Computed values

When the reaction O-H* + Hf(MeCp)2Me(OMe) → O-Hf(MeCp)2Me* + MeOH (Hf(MeCp)2Me(OMe) = methoxo(methyl)bis(methylcyclopentadienyl)hafnium) at a full inhibitor layer of acetic acid (bound by AcOH + OH* → C2H3O2* + H2O; 3.4 per nm²), less one molecule per cell, on amorphous SiO2 film surface with an areal OH density of 4.1/nm² (1.45 nm² cell) is calculated with r²SCAN+rVV10 (remark: not checked against measurements; one patch of a glass that a learned potential made; the slab has a lower form), the ΔE_TS (vs. separated reactants) is -0.12 eV, the activation energy from the adsorbed state is 0.95 eV, the inhibitor-induced shift in transition-state energy (inhibited minus uninhibited surface, each at its best site) is 0.69 eV, the reaction energy with the products still adsorbed, referenced to the separated reactants is -0.37 eV and the overall energy change of reaction from isolated reactants to isolated products is -0.46 eV.
When the reaction MoO2Cl2 → MoO2Cl* + Cl* at a full inhibitor layer of dichlorodimethylsilane (bound by SiMe2Cl2 → SiC2H6* + 2 Cl*; 2.0 per nm²) on clean tungsten (110) surface (1.48 nm² cell) is calculated with rev-vdW-DF2//r²SCAN+rVV10 (remark: not checked against measurements; the inhibitors move aside, over an unknown barrier), the ΔE_TS (vs. separated reactants) is -2.63 eV, the activation energy from the adsorbed state is 0.05 eV and the reaction energy with the products still adsorbed, referenced to the separated reactants is -3.30 eV.
When the reaction HfCp(NMe2)3 → Hf(C5H5)(NMe2)2* + NMe2* (HfCp(NMe2)3 = (cyclopentadienyl)tris(dimethylamido)hafnium) at a full inhibitor layer of butanal (bound by butanal → C4H7O* + ½ H2; 3.8 per nm²), less one molecule per cell, on bare Ru(0001) (1.57 nm² cell) is calculated with r²SCAN+rVV10 (remark: not checked against measurements; from a constrained structure, not a true saddle; the inhibitors move aside, over an unknown barrier; the top may be a constrained point on the way into the layer), the ΔE_TS (vs. separated reactants) is 0.27 eV and the inhibitor-induced shift in transition-state energy (inhibited minus uninhibited surface, each at its best site) is 2.76 eV.
We ran rev-vdW-DF2//r²SCAN+rVV10 on the reaction N-H* + MoO2Cl2 → N-MoO2Cl* + HCl at a full inhibitor layer of dichlorodimethylsilane (bound by SiMe2Cl2 + H* → SiC2H6Cl* + HCl; 2.6 per nm²) on NH2/NH-terminated amorphous Si3N4 (4.3 NH2/nm², 4.3 NH/nm²) (1.16 nm² cell) (remark: not checked against measurements; its edge-sharing tetrahedra may be unusually reactive; one patch of a glass that a learned potential made; the slab has a lower form) and found that its ΔE_TS (vs. separated reactants) is 0.67 eV, its activation energy from the adsorbed state is 1.22 eV, its reaction energy with the products still adsorbed, referenced to the separated reactants is 0.26 eV and its overall energy change of reaction from isolated reactants to isolated products is 0.43 eV.